Calculated properties

Q: What does ωB97M-V/C-PCM//B3LYP-D4 give for the aqueous cleavage of the Si-N bond of Si(NH2)2F-NHSiH3 (a cluster model of silicon nitride) by HF (2 further explicit waters, etchant at 1 mol/L, associative path) (remark: this method missed its lab check)?
A: The Gibbs energy of the fourth intermediate relative to the separated reactants (adduct, 25 °C) is -39.2 kJ/mol and the Gibbs energy of the product complex relative to the separated reactants (25 °C) is -99.1 kJ/mol.

Task: estimate the ωB97M-V/C-PCM//B3LYP-D4 result for aqueous-phase Si–O bond scission in the SiO2 cluster model SiF3-OSi(OH)3 by HF in the presence of H3PO4 (3 more waters included explicitly, 1 mol dm⁻³ etchant with its components already associated, proceeds associatively) (remark: this method missed its lab check).
Answer: Gibbs energy of the fourth intermediate relative to the separated reactants (adduct, 25 °C) 37.0 kJ/mol, Gibbs energy of the fifth transition state relative to the separated reactants (Si-O breaks, 25 °C) 40.1 kJ/mol and Gibbs energy of the product complex relative to the separated reactants (25 °C) 26.2 kJ/mol

Q: What does PBE0-D3(BJ)/SMD//B3LYP-D4 give for the aqueous oxidation of the Si-H bond of Si(NH2)3-H (a cluster model of hydrogen-rich nitride or polysilazane) by H2O2 (multistep oxidation in 1 M etchant with 3 extra explicit solvent waters) (remark: this method missed its lab check)?
A: The Gibbs energy of the fourth intermediate relative to the separated reactants (adduct, 25 °C) is -25.8 kJ/mol, the Gibbs energy of the fifth transition state relative to the separated reactants (H-O forms, Si-H breaks, O-O breaks and H transfer, 25 °C) is 12.0 kJ/mol and the Gibbs energy of the product complex relative to the separated reactants (25 °C) is -460.8 kJ/mol.

Q: What does r²SCAN-D4/SMD//B3LYP-D4 give for the aqueous cleavage of the Si-N bond of Si(NH2)2(OH)-NHSiH3 (a cluster model of silicon nitride) by water (helped by NH3) (3 further explicit waters, etchant at 1 mol/L, associative path) (remark: this method missed its lab check)?
A: The Gibbs energy of the fourth intermediate relative to the separated reactants (adduct, 25 °C) is 5.4 kJ/mol, the Gibbs energy of the fifth transition state relative to the separated reactants (Si-N breaks, 25 °C) is 7.6 kJ/mol and the Gibbs energy of the product complex relative to the separated reactants (25 °C) is -35.1 kJ/mol.